Computed values

compound  space group  case  functional  remark  result
Y6BiSe5  C2/m  -  r2SCAN  -  lattice constant a 7.164 Å; lattice constant b 12.44 Å; lattice constant c 7.195 Å; density 6.253 g/cm³; mean distance to the nearest neighbour 2.874 Å; β of the conventional cell 109.6 °
ordered MgIn4.5Ga0.5  P4/mmm  -  PBEsol  -  density of states within about 0.4 eV of the Fermi level 0.460 states/eV per atom
W2Ti2C3  R3m  neutral C vacancy (next to 6 W), 28-atom cell, chemical potentials of the pure elements  r²SCAN+D3(BJ)-ATM+SOC  -  defect formation energy -0.9 eV
Ba4PBiO  I4mm  (100) face, slab thickness = 5.1 Å  r²SCAN+rVV10  -  electron affinity 1.3 eV
YPdZnGe2  I-4m2  Sb substituting for Ge, 1 in 10  rev-vdW-DF2  -  density of states within about 0.4 eV of the Fermi level 0.246 states/eV per atom
ZrHfCa2Sb4  P2/m  -  HISS  -  density of states within about 0.4 eV of the Fermi level 0.134 states/eV per atom
AlZnCuPd  P4mm  neutral antisite Al on the Pd sublattice, 32-atom cell, chemical potentials of the pure elements  HSE06  doubtful: it includes the strain energy of another functional's geometry  defect formation energy 1.9 eV
Lu8O8H7F  R3m  -  SevenNet-l3i5 (machine-learned potential)  -  shear modulus (Hill average) 51.33 GPa; Young's modulus (Hill average) 135.3 GPa; highest zone-centre vibration of the computed cell 1234 cm⁻¹; energy of mixing from LuOF and LuOH in the R-3m structure 3.333 meV/atom; Poisson's ratio (Hill average) 0.318; longitudinal speed of sound in a polycrystal 4.609 km/s
Sn4AsSeS2  P2/m  Br-on-S substitution (site 1 of 2), substituted fraction x = 1/8  PBEsol  -  substitution energy 0.0 eV
Ti4LaCa3O12  Pm  Hf-on-Ti substitution (site 2 of 2), substituted fraction x = 1/8  PBEsol  -  density of states within about 0.4 eV of the Fermi level 0.222 states/eV per atom
ZnSc2Y  P4mm  neutral Sc vacancy (4-fold site), 32-atom host supercell  r2SCAN  -  density of states within about 0.4 eV of the Fermi level 1.273 states/eV per atom
Bi4SnLa8Te3  R-3m  -  LDA  -  density of states within about 0.4 eV of the Fermi level 0.327 states/eV per atom
In2YBa  P4/mmm  -  r²SCAN-L  -  density of states within about 0.4 eV of the Fermi level 0.659 states/eV per atom
IrV2Te6  C2/m  (010) face, slab thickness = 4.0 Å  PBEsol  -  mean distance to the nearest neighbour 2.531 Å; distance between the film's outermost nuclei 3.112 Å; shortest distance between two atoms 2.526 Å
Cr2MoZrC2  P4mm  -  PET-OMat-S (machine-learned potential)  -  volume 12 Å³/atom
Al2In4NP5  Pm  neutral antisite Al on the P sublattice (site 1 of 5), 24-atom cell, chemical potentials of the pure elements  LDA  doubtful: it includes the strain energy of another functional's geometry  defect formation energy 3.2 eV
PdK2S2  Cmc21  (010) face, slab thickness = 22.9 Å  AM05  doubtful: it includes the strain energy of another functional's geometry  surface energy 0.5 J/m2
MgFe2  P63/mmc  neutral Fe vacancy (site 2 of 2), 36-atom cell  PBEsol  -  density of states within about 0.4 eV of the Fermi level 1.006 states/eV per atom; spin polarisation near the Fermi level -10.93 %; net spin moment of the cell 37.81 μB; largest spin moment on one atom 2.041 μB
copper aluminium ditelluride  I-42d  Ta-on-Al substitution, substituted fraction x = 1/8  HSE06  doubtful: it includes the strain energy of another functional's geometry  substitution energy 2.5 eV
Rh2CoAl  P3m1  (11-20) surface, 6.7 Å film  HSE06  doubtful: it includes the strain energy of another functional's geometry  surface energy 1.9 J/m2
Sr3In2As4  C2/m  (010) surface, 8.7 Å film  HSE12s  -  ionization energy 4.0 eV
BiNi2Sc5  I4/mcm  neutral Ni vacancy, 32-atom cell, chemical potentials of the pure elements  r2SCAN  -  defect formation energy 1.8 eV
PdSeS  P3m1  Cl substituting for S, 1 in 9  HSE06+D3(BJ)  doubtful: it includes the strain energy of another functional's geometry  substitution energy 0.1 eV
Ga2CdSe2Te2  P1  Ge-on-Ga substitution (site 1 of 2), substituted fraction x = 1/10  HSE06  -  theoretical widest gap near the Fermi level 0.946 eV; theoretical gap between filled and empty levels 0.564 eV; net spin moment of the cell 1 μB; largest spin moment on one atom 0.135 μB
Sn3Cd4GeAs8  I-4m2  -  PET-OMAD-S (machine-learned potential)  -  energy of formation -0.1 eV/atom
W3VS5Se3  Pm  -  r²SCAN+rVV10+SOC  -  density of states within about 0.4 eV of the Fermi level 0.262 states/eV per atom
Pb2CaTe3  Immm  (010) face, slab thickness = 12.8 Å  HSE12  -  theoretical smallest direct gap 2.059 eV
In2V2O7  C2/m  (110) surface, 10.3 Å film  vdW-DF-cx  -  electron affinity 5.0 eV
GaPt9Hf2  P4/mmm  neutral antisite Pt on the Hf sublattice, 24-atom cell, chemical potentials of the pure elements  PBEsol  -  defect formation energy 5.1 eV
MgZnGeSiAs4  I-4  -  PBEsol  -  elastic constant C33 90.07 GPa; elastic constant C44 42.81 GPa; highest zone-centre vibration of the computed cell 373.1 cm⁻¹; energy of mixing from Zn2GeSiAs4 and Mg2GeSiAs4 in the I-4 structure 14.57 meV/atom; Poisson's ratio (Hill average) 0.289; longitudinal speed of sound in a polycrystal 4.935 km/s
Ge2MnSe4  R-3m  Ta substituting for Mn, 1 in 4  r²SCAN+rVV10  -  substitution energy -0.2 eV
SnYCsCl6  P312  -  SevenNet-0 (machine-learned potential)  without LO-TO splitting  top optical phonon 239 cm-1